{"compound": "rhombohedral BiHoS3", "space_group": "R3c, no. 161", "method": "r²SCAN+rVV10", "E_form [eV/atom]": -1.40}
{"compound": "rhombohedral TaHfC2", "space_group": "R-3m, no. 166", "method": "r²SCAN", "E_form [eV/atom]": -0.94}
{"compound": "tetragonal Al2Ir3Ta", "space_group": "P4/mmm, no. 123", "method": "r²SCAN", "E_form [eV/atom]": -0.96}
{"compound": "triclinic Ir7HoSr24O48", "space_group": "P-1, no. 2", "method": "r²SCAN", "E_form [eV/atom]": -2.34}
{"compound": "orthorhombic Ni3Ta2S8", "space_group": "Pbam, no. 55", "method": "r²SCAN+rVV10", "E_form [eV/atom]": -0.88}
{"compound": "tetragonal MnNdO4", "space_group": "I41/amd, no. 141", "method": "r²SCAN", "E_form [eV/atom]": -2.60}
{"compound": "orthorhombic Y5AsSe4", "space_group": "Immm, no. 71", "method": "r²SCAN+rVV10", "E_form [eV/atom]": -2.03}
{"compound": "HfSiO4", "space_group": "F-43m", "measured": "HfSiO4 (hafnon (zircon structure), I41/amd): formation enthalpy -2050.6 kJ/mol, or -3.5422 eV/atom (298 K, drop solution calorimetry)", "method": "r²SCAN", "E_form [eV/atom]": -3.23}
{"compound": "rhombohedral PtSr4O6", "space_group": "R-3c, no. 167", "method": "r²SCAN", "E_form [eV/atom]": -2.49}
{"compound": "rhombohedral PbCa3S4", "space_group": "R-3m, no. 166", "method": "optB86b-vdW", "E_form [eV/atom]": -1.88}
{"compound": "monoclinic NdBrF2", "space_group": "P21/m, no. 11", "method": "r²SCAN+rVV10", "E_form [eV/atom]": -3.73}
{"compound": "NiIrO4", "space_group": "P2/c", "method": "r²SCAN", "E_form [eV/atom]": -0.91}
{"compound": "Nb4BeC2", "space_group": "Cmcm", "method": "r²SCAN", "E_form [eV/atom]": -0.55}
{"compound": "tetragonal BiCe2Te", "space_group": "P4/mmm, no. 123", "method": "r²SCAN+rVV10", "E_form [eV/atom]": -1.43}
{"compound": "Ba2LuBiO6", "space_group": "R-3", "method": "r²SCAN+rVV10", "E_form [eV/atom]": -2.76}
{"compound": "cubic Ru2ScSi", "space_group": "Fm-3m, no. 225", "method": "r²SCAN", "E_form [eV/atom]": -0.70}
{"compound": "rhombohedral W5Nb3", "space_group": "R-3m, no. 166", "method": "r²SCAN", "E_form [eV/atom]": -0.06}
{"compound": "rhombohedral Nb3Ta4", "space_group": "R-3m, no. 166", "method": "r²SCAN", "E_form [eV/atom]": 0.00}
{"compound": "monoclinic GeW7Si16O48", "space_group": "C2, no. 5", "method": "r²SCAN+U", "E_form [eV/atom]": -2.65}
{"compound": "hexagonal PtRu2", "space_group": "P63/mmc, no. 194", "method": "r²SCAN+rVV10", "E_form [eV/atom]": 0.02}
{"compound": "tetragonal ordered Ba0.5Sr0.5TiO3", "space_group": "P4/mmm, no. 123", "method": "r²SCAN+rVV10", "E_form [eV/atom]": -3.50}
{"compound": "orthorhombic LuPrSe3", "space_group": "Cmcm, no. 63", "method": "r²SCAN+rVV10", "E_form [eV/atom]": -2.18}
{"compound": "orthorhombic CuSc3Si2", "space_group": "Pnma, no. 62", "method": "r²SCAN+rVV10", "E_form [eV/atom]": -0.71}
{"compound": "monoclinic MgAg2GeO4", "space_group": "Pc, no. 7", "method": "r²SCAN", "E_form [eV/atom]": -1.49}